HSE06 + one-dimensional multiphonon theory gives manganese substituting for tin in rutile tin(IV) oxide (P42/mnm) (total magnetic moment 3 μB for q = 0 and 4 μB for q = -1) (remark: the carrier changes its orbital on the way; other routes probably dominate; such values missed their lab check badly, and real capture can be far faster) a hole-capture cross section of the -1 charge state at 300 K, direct multiphonon process of 2.7e-22 cm², a hole-capture cross section of the -1 charge state at 150 K, direct multiphonon process of 1.4e-22 cm², a hole-capture cross section of the -1 charge state at 450 K, direct multiphonon process of 8.5e-22 cm², a direct multiphonon rate coefficient for hole capture at T = 300 K into the defect with initial charge q = -1 of 2.7e-15 cm³/s and a local Arrhenius activation energy of the cross-section for capturing a hole at charge -1, near 300 K of 0.06 eV.
PBEsol on rescaled r2SCAN geometries gives brittle cleavage parallel to the (001) crystallographic plane of tetragonal barium titanium oxide (BaTiO3) (P4mm) (tetragonal perovskite, cut across a 1.97 Å interlayer spacing, O outermost on one fracture surface and Ba on the other) (remark: not checked against measurements; may be of another magnetic state; in r2SCAN the structure is unstable, or nearly so, even before it's strained) a σ_max of the rigid traction–separation curve (estimated at the r²SCAN peak position) of 13.3 GPa.